Calculated properties

Formula; Space group; Case; Functional; Surface formation energy [J m⁻²]
PbGe₅₁ (0001); R3; -; r²SCAN; 0.92
CdSc4Hf(AsO4)6; Imm2; (100) surface; r²SCAN; 0.66